Calculated properties

r²SCAN gives an O atom (bonded to 2 In and 2 Zn; 3.41 Å from the defect) at interstitial H (charge -1; as H on metal; nearest metals Zn at 1.6 Å, Zn at 1.8 Å, Zn at 1.8 Å, Zn at 2.5 Å and Zn at 3.3 Å) in a-In-Zn-O (cation ratio In:Zn = 1:3) (remark: not checked against measurements; a learned potential made the glass; usually not the lowest form at this charge; without the cell's charged background, about 0.2 eV higher per unit of positive charge; with the core hole its sign may differ) an O 1s XPS binding energy shift (initial-state approximation) referenced to the mean of all O sites in the defect-free film of -0.16 eV and an initial-state contribution to the O 1s binding energy shift, referenced to the same atom with no defect present of -0.05 eV.

r²SCAN predicts that an O atom (bonded to 1 Ga and 3 Zn; 3.90 Å from the defect) at an O vacancy holding one H (charge +1; as H on metal; the missing O was bonded to 4 Zn; nearest metals Zn at 2.0 Å, Zn at 2.0 Å, Zn at 2.0 Å, Zn at 3.0 Å and Zn at 3.4 Å) in amorphous In-Ga-Zn-O (In:Ga:Zn = 1:1:4) (remark: not checked against measurements; a learned potential made the glass; without the cell's charged background, about 0.2 eV higher per unit of positive charge; with the core hole its sign may differ) has an O 1s XPS binding energy shift (initial-state approximation) referenced to the mean of all O sites in the defect-free film of 0.12 eV and an initial-state contribution to the O 1s binding energy shift, referenced to the same atom with no defect present of -0.23 eV.

r²SCAN gives an O atom (bonded to 2 In and 2 Zn; 2.58 Å from the defect) at an O vacancy holding two H (charge 0; as two H on metals; the missing O was bonded to 2 In and 2 Zn; nearest metals In at 2.0 Å, Zn at 2.2 Å, In at 2.3 Å, Zn at 2.5 Å and Zn at 3.5 Å) in InGaZnO₄ (amorphous, low density, 5.53 g/cm³) (remark: not checked against measurements; a learned potential made the glass; with the core hole its sign may differ) an O 1s XPS binding energy shift (initial-state approximation) referenced to the mean of all O sites in the defect-free film of -0.11 eV and an initial-state contribution to the O 1s binding energy shift, referenced to the same atom with no defect present of -0.01 eV.

r²SCAN gives an O atom (bonded to 1 In and 3 Zn; 3.18 Å from the defect) at an O vacancy (charge +2; the missing O was bonded to 1 In and 3 Zn; nearest metals Zn at 1.9 Å, In at 2.1 Å, Zn at 2.2 Å, Zn at 3.1 Å and Zn at 3.2 Å) in amorphous In-Zn oxide (In:Zn = 1:1) (remark: not checked against measurements; a learned potential made the glass; without the cell's charged background, about 0.2 eV higher per unit of positive charge; with the core hole its sign may differ) an O 1s XPS binding energy shift (initial-state approximation) referenced to the mean of all O sites in the defect-free film of -0.04 eV and an initial-state contribution to the O 1s binding energy shift, referenced to the same atom with no defect present of -0.05 eV.

r²SCAN predicts that an O atom (bonded to 2 In and 2 Zn; 3.36 Å from the defect) at an O vacancy (charge +2; the missing O was bonded to 1 In and 3 Zn; nearest metals Zn at 1.8 Å, Zn at 2.4 Å, Zn at 2.5 Å, Zn at 2.9 Å and In at 3.2 Å) in amorphous In-Ga-Zn-O (In:Ga:Zn = 5:1:6) (remark: not checked against measurements; a learned potential made the glass; without the cell's charged background, about 0.2 eV higher per unit of positive charge; with the core hole its sign may differ) has an O 1s XPS binding energy shift (initial-state approximation) referenced to the mean of all O sites in the defect-free film of -0.22 eV and an initial-state contribution to the O 1s binding energy shift, referenced to the same atom with no defect present of -0.13 eV.

r²SCAN predicts that an O atom (bonded to 1 In and 2 Ga; 2.95 Å from the defect) at an O vacancy holding one H (charge -1; as H on metal; the missing O was bonded to 1 In and 2 Ga; nearest metals Ga at 1.5 Å, In at 1.6 Å, Ga at 2.3 Å, Ga at 3.3 Å and Zn at 3.6 Å) in amorphous In-Ga-Zn-O (In:Ga:Zn = 1:4:1) (remark: not checked against measurements; a learned potential made the glass; metals trap two of the electrons, and in HSE06 such forms are almost never as stable as charge +1; without the cell's charged background, about 0.2 eV higher per unit of positive charge; with the core hole its sign may differ) has an O 1s XPS binding energy shift (initial-state approximation) referenced to the mean of all O sites in the defect-free film of -0.09 eV and an initial-state contribution to the O 1s binding energy shift, referenced to the same atom with no defect present of -0.32 eV.

r²SCAN gives an O atom (bonded to 3 In and 1 Ga; 2.40 Å from the defect) at interstitial H (charge +1; as a hydroxyl; nearest metals Ga at 2.4 Å, In at 2.5 Å, Ga at 2.5 Å, In at 2.6 Å and In at 3.3 Å) in a-In-Ga-O (cation ratio In:Ga = 3:1) (remark: not checked against measurements; a learned potential made the glass; without the cell's charged background, about 0.2 eV higher per unit of positive charge; with the core hole its sign may differ) an O 1s XPS binding energy shift (initial-state approximation) referenced to the mean of all O sites in the defect-free film of 0.05 eV and an initial-state contribution to the O 1s binding energy shift, referenced to the same atom with no defect present of 0.11 eV.

r²SCAN predicts that an O atom (bonded to 2 Ga and 2 Zn; 3.48 Å from the defect) at interstitial H (charge -1; as a hydroxyl; nearest metals Zn at 2.5 Å, Ga at 2.9 Å, In at 2.9 Å, Ga at 2.9 Å and In at 3.0 Å) in amorphous In-Ga-Zn-O (In:Ga:Zn = 3:1:2) (remark: not checked against measurements; a learned potential made the glass; it may ionize in a larger cell; metals trap two of the electrons, and in HSE06 such forms are almost never as stable as charge +1; without the cell's charged background, about 0.2 eV higher per unit of positive charge; with the core hole its sign may differ) has an O 1s XPS binding energy shift (initial-state approximation) referenced to the mean of all O sites in the defect-free film of 1.33 eV and an initial-state contribution to the O 1s binding energy shift, referenced to the same atom with no defect present of 0.72 eV.

r²SCAN predicts that an O atom (bonded to 2 In and 1 Ga; 2.93 Å from the defect) at an O vacancy holding one H (charge +1; as H on metal; the missing O was bonded to 3 In and 1 Ga; nearest metals In at 2.0 Å, Ga at 2.0 Å, In at 2.7 Å, In at 3.3 Å and Ga at 3.6 Å) in amorphous In-Ga-Zn-O (In:Ga:Zn = 2:1:1) (remark: not checked against measurements; a learned potential made the glass; without the cell's charged background, about 0.2 eV higher per unit of positive charge; with the core hole its sign may differ) has an O 1s XPS binding energy shift (initial-state approximation) referenced to the mean of all O sites in the defect-free film of -0.11 eV and an initial-state contribution to the O 1s binding energy shift, referenced to the same atom with no defect present of 0.04 eV.

r²SCAN gives an O atom (bonded to 2 In and 1 Ga; 3.92 Å from the defect) at an O vacancy holding one H (charge +1; as H on metal; the missing O was bonded to 2 In and 2 Ga; nearest metals Ga at 1.8 Å, Ga at 2.2 Å, In at 2.3 Å, In at 2.7 Å and Ga at 3.5 Å) in a-In-Ga-O (cation ratio In:Ga = 1:2) (remark: not checked against measurements; a learned potential made the glass; includes a lasting rearrangement of the glass; without the cell's charged background, about 0.2 eV higher per unit of positive charge; with the core hole its sign may differ) an O 1s XPS binding energy shift (initial-state approximation) referenced to the mean of all O sites in the defect-free film of -0.11 eV and an initial-state contribution to the O 1s binding energy shift, referenced to the same atom with no defect present of -0.04 eV.

r²SCAN gives an O atom (neighbours Ga at 1.87 Å (which has 4 O), Zn at 1.95 Å (4 O), Zn at 2.01 Å (4 O), Zn at 2.05 Å (4 O)) in a-Ga-Zn-O (cation ratio Ga:Zn = 1:2) (pristine structure from quench run 1) (remark: not checked against measurements; a learned potential made the glass) an O 1s XPS binding energy shift (initial-state approximation) referenced to the mean of all O sites in the defect-free film of 0.46 eV.

r²SCAN gives an O atom (bonded to 2 Ga and 1 Zn; 2.98 Å from the defect) at an O vacancy holding two H (charge 0; as two H on metals; the missing O was bonded to 1 In and 2 Ga; nearest metals Ga at 1.8 Å, In at 2.1 Å, Ga at 2.5 Å, Zn at 3.3 Å and Ga at 3.4 Å) in amorphous In-Ga-Zn-O (In:Ga:Zn = 2:3:1) (remark: not checked against measurements; a learned potential made the glass; with the core hole its sign may differ) an O 1s XPS binding energy shift (initial-state approximation) referenced to the mean of all O sites in the defect-free film of -0.38 eV and an initial-state contribution to the O 1s binding energy shift, referenced to the same atom with no defect present of -0.03 eV.

r²SCAN predicts that an O atom (neighbours Ga at 1.85 Å (which has 4 O), Zn at 1.92 Å (4 O), Zn at 2.15 Å (4 O), Zn at 2.19 Å (4 O); 3.6 Å from the defect) at an O vacancy holding one H (charge -1; as H on metal; the missing O was bonded to 1 In, 1 Ga and 1 Zn; nearest metals Ga at 1.8 Å, Zn at 2.0 Å, In at 2.5 Å, Zn at 3.0 Å and Zn at 3.3 Å) in amorphous In-Ga-Zn-O (In:Ga:Zn = 2:1:2) (remark: not checked against measurements; a learned potential made the glass; it may ionize in a larger cell; metals trap two of the electrons, and in HSE06 such forms are almost never as stable as charge +1; includes a lasting rearrangement of the glass; without the cell's charged background, about 0.2 eV higher per unit of positive charge; with the core hole its sign may differ) has an O 1s XPS binding energy shift (initial-state approximation) referenced to the mean of all O sites in the defect-free film of 0.57 eV and an initial-state contribution to the O 1s binding energy shift, referenced to the same atom with no defect present of 0.72 eV.

r²SCAN gives an O atom (bonded to 2 Ga and 1 Zn; 2.21 Å from the defect) at interstitial H (charge -1; as a hydroxyl; nearest metals Ga at 2.4 Å, Zn at 2.6 Å, In at 3.0 Å, Ga at 3.1 Å and Zn at 3.3 Å) in amorphous In-Ga-Zn-O (In:Ga:Zn = 1:3:2) (remark: not checked against measurements; a learned potential made the glass; metals trap two of the electrons, and in HSE06 such forms are almost never as stable as charge +1; includes a lasting rearrangement of the glass; without the cell's charged background, about 0.2 eV higher per unit of positive charge; with the core hole its sign may differ) an O 1s XPS binding energy shift (initial-state approximation) referenced to the mean of all O sites in the defect-free film of 0.54 eV and an initial-state contribution to the O 1s binding energy shift, referenced to the same atom with no defect present of 0.33 eV.

r²SCAN gives an O atom (bonded to 3 In; to 4 In without the defect; 2.59 Å from the defect) at interstitial H (charge -1; as a hydroxyl; nearest metals Zn at 2.4 Å, In at 2.6 Å, In at 2.6 Å, In at 3.0 Å and In at 3.0 Å) in amorphous In-Ga-Zn-O (In:Ga:Zn = 4:2:3) (remark: not checked against measurements; a learned potential made the glass; it may ionize in a larger cell; metals trap two of the electrons, and in HSE06 such forms are almost never as stable as charge +1; includes a lasting rearrangement of the glass; without the cell's charged background, about 0.2 eV higher per unit of positive charge; with the core hole its sign may differ) an O 1s XPS binding energy shift (initial-state approximation) referenced to the mean of all O sites in the defect-free film of -0.41 eV and an initial-state contribution to the O 1s binding energy shift, referenced to the same atom with no defect present of -0.56 eV.

r²SCAN gives an O atom (neighbours Zn at 1.92 Å (which has 4 O), In at 2.04 Å (5 O), In at 2.09 Å (5 O); 3.88 Å from the defect) at an O vacancy holding one H (charge +1; as H on metal; the missing O was bonded to 3 In and 1 Zn; nearest metals Zn at 2.2 Å, In at 2.2 Å, In at 2.3 Å, In at 2.3 Å and Zn at 3.4 Å) in a-In-Zn-O (cation ratio In:Zn = 2:1) (remark: not checked against measurements; a learned potential made the glass; without the cell's charged background, about 0.2 eV higher per unit of positive charge; with the core hole its sign may differ) an O 1s XPS binding energy shift (initial-state approximation) referenced to the mean of all O sites in the defect-free film of -0.38 eV and an initial-state contribution to the O 1s binding energy shift, referenced to the same atom with no defect present of -0.68 eV.

r²SCAN gives an O atom (bonded to 3 In; 2.24 Å from the defect) at an O vacancy holding two H (charge +2; as one H on metal and a hydroxyl; the missing O was bonded to 4 In and 1 Zn; nearest metals Zn at 2.0 Å, In at 2.3 Å, In at 2.6 Å, In at 2.7 Å and In at 2.8 Å) in a-In-Zn-O (cation ratio In:Zn = 5:1) (remark: not checked against measurements; a learned potential made the glass; without the cell's charged background, about 0.2 eV higher per unit of positive charge; with the core hole its sign may differ) an O 1s XPS binding energy shift (initial-state approximation) referenced to the mean of all O sites in the defect-free film of -0.34 eV and an initial-state contribution to the O 1s binding energy shift, referenced to the same atom with no defect present of -0.02 eV.

r²SCAN gives an O atom (bonded to 3 In and 1 Ga; 2.86 Å from the defect) at an O vacancy holding one H (charge +1; as H on metal; the missing O was bonded to 3 In; nearest metals In at 2.1 Å, In at 2.1 Å, In at 2.1 Å, Ga at 3.5 Å and In at 3.8 Å) in amorphous In-Ga-Zn-O (In:Ga:Zn = 3:1:1) (remark: not checked against measurements; a learned potential made the glass; without the cell's charged background, about 0.2 eV higher per unit of positive charge; with the core hole its sign may differ) an O 1s XPS binding energy shift (initial-state approximation) referenced to the mean of all O sites in the defect-free film of 0.55 eV and an initial-state contribution to the O 1s binding energy shift, referenced to the same atom with no defect present of 0.14 eV.

r²SCAN gives an O atom (bonded to 3 In; to 4 In without the defect; 2.72 Å from the defect) at an O vacancy (charge +2; the missing O was bonded to 3 In and 1 Zn; nearest metals In at 2.3 Å, In at 2.7 Å, Zn at 2.7 Å, In at 2.8 Å and In at 3.4 Å) in amorphous In-Ga-Zn-O (In:Ga:Zn = 5:1:3) (remark: not checked against measurements; a learned potential made the glass; includes a lasting rearrangement of the glass; without the cell's charged background, about 0.2 eV higher per unit of positive charge; with the core hole its sign may differ) an O 1s XPS binding energy shift (initial-state approximation) referenced to the mean of all O sites in the defect-free film of -0.18 eV and an initial-state contribution to the O 1s binding energy shift, referenced to the same atom with no defect present of 0.42 eV.

r²SCAN predicts that an O atom (bonded to 2 In, 1 Ga and 1 Zn; 3.96 Å from the defect) at an O vacancy holding one H (charge +1; as H on metal; the missing O was bonded to 2 In and 1 Zn; nearest metals In at 1.9 Å, Zn at 2.3 Å, In at 2.6 Å, Ga at 2.9 Å and Ga at 3.3 Å) in amorphous In-Ga-Zn-O (In:Ga:Zn = 3:2:1) (remark: not checked against measurements; a learned potential made the glass; includes a lasting rearrangement of the glass; without the cell's charged background, about 0.2 eV higher per unit of positive charge; with the core hole its sign may differ) has an O 1s XPS binding energy shift (initial-state approximation) referenced to the mean of all O sites in the defect-free film of 1.06 eV and an initial-state contribution to the O 1s binding energy shift, referenced to the same atom with no defect present of 0.36 eV.

r²SCAN gives an O atom (bonded to 3 In; to 3 In and 1 Zn without the defect; 3.49 Å from the defect) at interstitial H (charge -1; as H on metal; nearest metals In at 1.8 Å, In at 1.8 Å, In at 3.2 Å, In at 3.3 Å and In at 3.5 Å) in amorphous In-Ga-Zn-O (In:Ga:Zn = 10:1:1) (remark: not checked against measurements; a learned potential made the glass; usually not the lowest form at this charge; includes a lasting rearrangement of the glass; without the cell's charged background, about 0.2 eV higher per unit of positive charge; with the core hole its sign may differ) an O 1s XPS binding energy shift (initial-state approximation) referenced to the mean of all O sites in the defect-free film of -0.12 eV and an initial-state contribution to the O 1s binding energy shift, referenced to the same atom with no defect present of -0.38 eV.

PBEsol on HSE06 geometries predicts that the model's only O atom bonded to three Ga in the amorphous InGaZn4O7 in a stack of amorphous Al2O3 on amorphous InGaZn4O7 (remark: atoms' shifts narrowly missed their lab check; one small model of the interface) has an O 1s binding energy shift without final-state screening, with zero at the mean line inside the amorphous InGaZn₄O₇ film of 0.01 eV.

r²SCAN predicts that an O atom (bonded to 2 In and 1 Ga; 3.76 Å from the defect) at an O vacancy holding one H (charge +1; as H on metal; the missing O was bonded to 1 In, 1 Ga and 1 Zn; nearest metals Ga at 1.8 Å, In at 2.1 Å, Zn at 2.5 Å, Ga at 2.8 Å and Zn at 3.4 Å) in amorphous In-Ga-Zn-O (In:Ga:Zn = 1:2:1) (remark: not checked against measurements; a learned potential made the glass; without the cell's charged background, about 0.2 eV higher per unit of positive charge; with the core hole its sign may differ) has an O 1s XPS binding energy shift (initial-state approximation) referenced to the mean of all O sites in the defect-free film of 0.32 eV and an initial-state contribution to the O 1s binding energy shift, referenced to the same atom with no defect present of 0.01 eV.

r²SCAN predicts that an O atom (bonded to 2 Ga and 1 Zn; 2.43 Å from the defect) at an O vacancy holding two H (charge 0; as two H on metals; the missing O was bonded to 3 Ga; nearest metals Ga at 1.6 Å, Ga at 2.2 Å, Ga at 3.1 Å, Zn at 3.2 Å and Ga at 3.3 Å) in amorphous Ga-Zn oxide (Ga:Zn = 2:1) (remark: not checked against measurements; a learned potential made the glass; with the core hole its sign may differ) has an O 1s XPS binding energy shift (initial-state approximation) referenced to the mean of all O sites in the defect-free film of -0.36 eV and an initial-state contribution to the O 1s binding energy shift, referenced to the same atom with no defect present of -0.28 eV.

r²SCAN predicts that an O atom (bonded to 3 Ga; 2.73 Å from the defect) at an O vacancy (charge 0; the missing O was bonded to 3 Ga; nearest metals Ga at 1.6 Å, Ga at 1.6 Å, Ga at 2.3 Å, Ga at 3.3 Å and Ga at 3.7 Å) in a-Ga-Zn-O (cation ratio Ga:Zn = 5:1) (remark: not checked against measurements; a learned potential made the glass; with the core hole its sign may differ) has an O 1s XPS binding energy shift (initial-state approximation) referenced to the mean of all O sites in the defect-free film of -0.17 eV and an initial-state contribution to the O 1s binding energy shift, referenced to the same atom with no defect present of -0.07 eV.

r²SCAN gives an O atom (bonded to 1 In and 3 Ga; 3.17 Å from the defect) at an O vacancy (charge 0; the missing O was bonded to 3 In and 1 Ga; nearest metals Ga at 1.7 Å, In at 2.0 Å, In at 2.5 Å, In at 2.7 Å and In at 3.2 Å) in a-In-Ga-O (cation ratio In:Ga = 1:1) (remark: not checked against measurements; a learned potential made the glass; it may ionize in a larger cell; with the core hole its sign may differ) an O 1s XPS binding energy shift (initial-state approximation) referenced to the mean of all O sites in the defect-free film of 0.14 eV and an initial-state contribution to the O 1s binding energy shift, referenced to the same atom with no defect present of -0.07 eV.

r²SCAN predicts that an O atom (bonded to 3 Zn; 3.21 Å from the defect) at an O vacancy holding one H (charge +1; as H on metal; the missing O was bonded to 2 Ga and 2 Zn; nearest metals Ga at 1.9 Å, Zn at 2.1 Å, Zn at 2.5 Å, Ga at 3.0 Å and Zn at 3.1 Å) in amorphous In-Ga-Zn-O (In:Ga:Zn = 1:3:6) (remark: not checked against measurements; a learned potential made the glass; without the cell's charged background, about 0.2 eV higher per unit of positive charge; with the core hole its sign may differ) has an O 1s XPS binding energy shift (initial-state approximation) referenced to the mean of all O sites in the defect-free film of -0.63 eV and an initial-state contribution to the O 1s binding energy shift, referenced to the same atom with no defect present of 0.06 eV.